DFT results

## AgGaTe2 [I-42d]
DFT (r2SCAN) results
elongation of the equilibrium shape: 1.16
flatness of the equilibrium shape: 1
share of the equilibrium shape on its main form of face: 44 %
mean surface energy of the equilibrium shape: 0.30 J/m²
sphericity of the equilibrium shape: 0.92